First-principles data

LiMnPO₄ (space group Pnma) | r2SCAN+U | free energy of adsorption ΔG_ads of OH 1.04 eV | overpotential for the oxygen evolution reaction (OER) 0.87 V | Gibbs free energy change for converting adsorbed OH to adsorbed O 2.10 eV | abs(ΔG_O* − ΔG_OH* − 1.6 eV) 0.50 eV
CaFe₃Ti₄O₁₂ (space group Im-3) | r2SCAN+U | free energy of adsorption ΔG_ads of OH -0.04 eV | overpotential for the oxygen evolution reaction (OER) 0.76 V | Gibbs free energy change for converting adsorbed OH to adsorbed O 1.30 eV | abs(ΔG_O* − ΔG_OH* − 1.6 eV) 0.30 eV
orthorhombic BiFeO₃ | r2SCAN+U | free energy of adsorption ΔG_ads of OH 0.98 eV | overpotential for the oxygen evolution reaction (OER) 0.92 V | Gibbs free energy change for converting adsorbed OH to adsorbed O 2.07 eV
Ba₂VO₄ (space group P2₁/c) | r2SCAN+U | free energy of adsorption ΔG_ads of OH -1.36 eV | Gibbs free energy change for converting adsorbed OH to adsorbed O -0.52 eV
Na2Mn3O7 (space group P-1) | r2SCAN+U | free energy of adsorption ΔG_ads of OH 1.23 eV | overpotential for the oxygen evolution reaction (OER) 0.84 V | Gibbs free energy change for converting adsorbed OH to adsorbed O 2.07 eV | abs(ΔG_O* − ΔG_OH* − 1.6 eV) 0.47 eV
CaV₃O₇ (space group Pnma) | r2SCAN+U | free energy of adsorption ΔG_ads of OH -0.23 eV
Gd₂Mo₃O₁₂ (space group C2/c) | r2SCAN+U | free energy of adsorption ΔG_ads of OH 2.35 eV | Gibbs free energy change for converting adsorbed OH to adsorbed O 2.46 eV | abs(ΔG_O* − ΔG_OH* − 1.6 eV) 0.86 eV
Gd2W2O9 (space group P21/c) | r2SCAN | free energy of adsorption ΔG_ads of OH 1.72 eV | overpotential for the oxygen evolution reaction (OER) 1.30 V | Gibbs free energy change for converting adsorbed OH to adsorbed O 2.53 eV | abs(ΔG_O* − ΔG_OH* − 1.6 eV) 0.93 eV
V9O17 (space group P-1) | r2SCAN+U | free energy of adsorption ΔG_ads of OH 0.29 eV | overpotential for the oxygen evolution reaction (OER) 1.04 V | Gibbs free energy change for converting adsorbed OH to adsorbed O 0.58 eV
β-VO(SO4) (space group Pnma), u: V 3 | r2SCAN+U with 3 eV on V | free energy of adsorption ΔG_ads of OH 1.08 eV